Calculated properties

gas-phase reaction MoF5 + NH3 → MoF4(NH2) + HF by ωB97M(2)//PBE0-D3(BJ) (remark: not checked against measurements) -> heat of reaction at 298 K (ΔH, negative if exothermic) -21.9 kJ/mol
an isolated pair of neutral N and Sc atoms, lowest electronic state found, relative to the separate atoms by scalar-relativistic ωB97M-V (remark: not checked against measurements) -> interaction energy ΔE_int at 0.9 Å 35.07 eV, interaction energy ΔE_int at 1 Å 18.34 eV, interaction energy ΔE_int at 1.1 Å 8.787 eV, interaction energy ΔE_int at 1.2 Å 3.136 eV, interaction energy ΔE_int at 1.3 Å -0.281 eV, interaction energy ΔE_int at 1.4 Å -2.279 eV
substitutional N at the O site in a-InGaZnO with In:Ga:Zn = 3:1:1, O site with O–In bonds of 2.09, 2.12 and 2.15 Å before defect formation, ε_F at the CBM, μ = ½E(N2) and ½E(O2) by r2SCAN (remark: a learned potential made the glass; not checked against measurements, and a related check on crystals missed; a single hole may be bound too weakly; one site in one model) -> E^f (q = 0) 4.53 eV
beta-Si3N4 (space group P63/m), Mg on Si's site next to a vacancy of N, charge -2, spin 1/2, on the N site with 3 Si at a mean 1.73 Å, about Cs symmetry, nucleus: N with 3 Si at 1.72 to 1.78 Å, 4.5 Å from the atom with the most spin by HSE06 -> p-orbital spin population in the atom's PAW sphere 0.049 electrons
half-Heusler MgPtSb, at the r2SCAN equilibrium geometry by PBEsol -> ballistic-limit conductance per cross-sectional area, current crossing the (001) plane 0.653 ×10¹⁵ S/m², ballistic-limit conductance per cross-sectional area, current crossing the (110) plane 0.634 ×10¹⁵ S/m², ballistic-limit conductance per cross-sectional area, current crossing the (111) plane 0.663 ×10¹⁵ S/m²
InGaZnO4 (space group P2/m), Li–vacancy complex (Li(Zn)–v(In)), ordered cations, ground-state configuration in each charge state by DD-r²SCAN (remark: the pair may not be bound; the supercell may bias an open shell's anisotropy; not checked against measurements) -> linear strain dependence of the formation energy under in-plane biaxial tension on (001), defect charge -3, Fermi level pinned at the valence band edge -77 meV/%, dE^f/dε under [100] uniaxial tension, charge state -3, E_F = E_V -2 meV/%
a shorted capacitor of wurtzite Al0.67Sc0.33N (0001) between Si-ended NiSi2(111) electrodes, 8 cation planes thick, ordered alloy with zigzag chains of the rarer cation, fluorite-type NiSi2 strained to fit the film, abrupt single-domain model, polarized from bottom to top, with one N moved from the film's outermost layer into the electrode at the bottom interface, one per 83 Å², neutral cell by RPBE on r²SCAN+rVV10 geometries (remark: not checked against measurements; an electrode reconstructed; the defect is spread over several sites) -> E(N moved into electrode) − E(N on its original site) 2.43 eV
gas-phase dissociative electron attachment e⁻ + Hf(NHMe)4 → Hf(NHMe)3⁻ + NHMe by PBE0-D3(BJ)//ωB97X-D3(BJ) (remark: not checked against measurements) -> reaction threshold energy from thermochemistry at 0 K 3.95 eV